Calculations on Mg on Hf's site next to Ti on Hf's site in HfZrO4 (Pc) (polar orthorhombic phase, Hf and Zr in alternate (001) planes, charge -1, spin 1/2, about C1 symmetry) with DD-PBE0 on HSE06 geometries (remark: this charge is never the stable one) yield a total net spin on hafnium atoms of -0.01 electrons, a total net spin on magnesium atoms of 0.00 electrons, a total net spin on oxygen atoms of 1.03 electrons, a total net spin on titanium atoms of 0.00 electrons and a total net spin on zirconium atoms of -0.02 electrons.
Calculations on one impact of a neutral 50 eV Ar atom on hydroxylated m-HfO2(-111) (terminal OH 2.3 nm⁻², bridging OH 2.3 nm⁻²) with 4.6 nm⁻² of OH then replaced by F (perpendicular incidence, target point 0.1 Å from the highest Hf, line 1.88 Å from F lying 0.6 Å above the top and 0.10 Å from Hf lying 0.4 Å below the top, substrate at 0 K, depth zero at the host's highest atom and negative above it) with r²SCAN molecular dynamics (remark: the pseudopotentials make the closest collision's repulsion too high; one trajectory, not a mean) yield a depth z of the projectile 26.8 fs into the simulation of -1.08 Å, a depth z of the projectile 33.7 fs into the simulation of -1.74 Å, a depth z of the projectile 40.1 fs into the simulation of -2.39 Å and a depth z of the projectile 46.4 fs into the simulation of -3.03 Å.
With HSE06 on r²SCAN geometries, we obtain for an O atom (bonded to 4 In; 2.94 Å from the defect) at an O vacancy (charge 0; the missing O was bonded to 4 In; nearest metals In at 2.0 Å, In at 2.0 Å, In at 2.5 Å, In at 2.6 Å and In at 3.3 Å) in indium zinc oxide (amorphous, 2 In per 1 Zn) (remark: such values missed their lab check; a learned potential made the glass; it may ionize in a larger cell; includes a lasting rearrangement of the glass) a NQCC C_Q for ¹⁷O of 2.30 MHz.
With DFT (r2SCAN), we obtain for InAlP2 (P-4m2) with Be on 12.5% of the In sites (1.4×10²¹ cm⁻³) (ordered alloy, periodic array of neutral dopants, at the undoped r2SCAN lattice, no spin-orbit coupling) (remark: the same calculation in HSE06 missed its lab check) a hole optical effective mass of 0.688 mₑ and a bare plasma energy of 1.65 eV.